Simulation summary

Task: estimate the r2SCAN meta-GGA result for B2 CoFe [Pm-3m] (remark: doubtful: it includes the strain energy of another functional's geometry).
Answer: relative energy vs. the P2/c polymorph -120.2 meV atom⁻¹

Q: What does PET-MAD-S 1.6 (machine-learned potential) give for SnGe [P63/mmc, hexagonal] (remark: doubtful: it relaxed to a cell whose proportions differ from the given one's by over 8%)?
A: The relative energy vs. the P2/c polymorph is 44.56 meV atom⁻¹.

Q: What does DFT (PBE) give for YNbO4 [P2/c] (started as Pc) (remark: doubtful: it includes the strain energy of another functional's geometry)?
A: The relative energy vs. the P2/c polymorph is -0.04 meV atom⁻¹.

Task: estimate the WC result for M-YTaO4 [C2/c] (remark: doubtful: it includes the strain energy of another functional's geometry).
Answer: relative energy vs. the P2/c polymorph 5.24 meV atom⁻¹

Task: estimate the DFT (PBEsol) result for AlTaO4 [Pc].
Answer: relative energy vs. the P2/c polymorph 20.89 meV atom⁻¹